crystal  space group  case  method  remark  result
WSSe  Cm  -0.8% biaxial strain in the (100) plane  LDA  -  hole conductivity effective mass (directional harmonic mean) 0.782 m_0
rhombohedral Mn2Pt2SnSb (manganese platinum tin antimonide)  R3m, rhombohedral  -  GGA-PBEsol  -  cell volume per atom 19.1 Å3/atom
antifluorite Na2O  -  -2.4% [111] uniaxial strain  B3LYP  -  theoretical energy gap 3.72 eV
NbNi5O8  C2/m  -  PBE+U  -  lattice parameter a 10.22 angstrom; lattice parameter b 6.181 angstrom; length of lattice vector c 6.024 angstrom; β (conventional cell) 125.5 deg
BaZnOS  Cmcm  +3.6% biaxial strain in the (100) plane  PBE+D3(BJ)  -  theoretical smallest direct gap 2.358 eV
monoclinic Pt2Pd2GeSi3  Pm, monoclinic  (001)-plane biaxial strain: +0.5%  PET-OMAD-S (machine-learned potential)  -  strain energy Es 0.523 meV per atom; mean biaxial stress (tension positive) 1.097 GPa
tetragonal intermetallic MnFe  P4/mmm, tetragonal  -  GGA-PBEsol  doubtful  DOS near EF (about ±0.2 eV) 1.458 states/eV per atom; mean carrier speed at the Fermi energy 3.230 10⁵ m/s
monoclinic GeHf2O6  C2, monoclinic  -  HSE06@PBE  -  theoretical smallest direct gap 6.118 eV